Formula; System; Method; Remark; Result
Al(CH3)2Cp(ads) → Al(CH3)Cp(ads) + CH3(ads) on RuAl(110) with mixed Al/Ru termination; -; harmonic transition-state theory on RPBE//rev-vdW-DF2; no saddle was found on the path; log10 of the reaction probability per incident gas molecule at 300 °C 0.0
the reaction Ru(CO)5* → Ru(CO)4* + CO* on Ru(0001) precovered with 3.8 CO per nm²; 1.59 nm² cell; harmonic transition-state theory on rev-vdW-DF2; "this method missed its lab check on clean surfaces' barriers; the saddle is mainly another motion than the bond's breaking; may be too fast, as any rise to the separated fragments isn't counted"; log10 of the reactive sticking probability at 300 °C, assuming no blocking by the layer 0.0
reaction Mo(CH2CHCH2)Cp(CO)2* → Mo(CH2CHCH2)(CO)2* + (Cp)* on Mo(321) precovered with 1.8 (Cp) per nm²; slab area 1.67 × 10⁻¹⁴ cm² per cell; harmonic transition-state theory on optB88-vdW//rev-vdW-DF2; "the same calculation in rev-vdW-DF2 missed its lab check on clean surfaces' barriers; the barrier may be far too high, as the path may not begin at the reactant's lowest pose; a lower path, on which other bonds change too, may exist; only an estimate, as no saddle converged; may be too fast, as any rise to the separated fragments isn't counted"; log10 of the reactive sticking probability at 300 °C, assuming no blocking by the layer -4.0
reaction AlH3(N(CH3)3)* → AlH3* + N(CH3)3* on Ir(111) precovered with 2.5 Me-amd per nm²; 1.61 nm² cell, Me-amd: N,N'-dimethylacetamidinate; harmonic transition-state theory on r2SCAN+rVV10//rev-vdW-DF2; "the same calculation in rev-vdW-DF2 missed its lab check on clean surfaces' barriers; the barrier may be too high, as the path starts above the reactants' lowest state; may be too fast, as any rise to the separated fragments isn't counted"; log10 of the reactive sticking probability at 300 °C, assuming no blocking by the layer 0.0
the reaction SiHCl3* → SiHCl2* + Cl* on Si-terminated TaSi2(10-12) precovered with 17.7 Ta per nm²; 1.53 nm² cell; harmonic transition-state theory on rev-vdW-DF2; "this method missed its lab check on clean surfaces' barriers; the layer has a lower arrangement that the search missed; the saddle is mainly another motion than the bond's breaking; further bonds break past the saddle"; log10 of the reaction probability per incident gas molecule at 300 °C 0.0
reaction Rh(Me-amd)(CO)2* → Rh(CO)2* + Me-amd* on Rh(111) precovered with 10.2 H per nm²; 1.57 nm² cell, Me-amd: N,N'-dimethylacetamidinate; harmonic transition-state theory on r2SCAN+rVV10//rev-vdW-DF2; "the same calculation in rev-vdW-DF2 missed its lab check on clean surfaces' barriers; the barrier may be far too high, as the path may not begin at the reactant's lowest pose; DFT didn't follow the whole path; the slab's lower magnetic state isn't used; may be too fast, as any rise to the separated fragments isn't counted"; log10 of the reactive sticking probability at 300 °C, assuming no blocking by the layer 0.0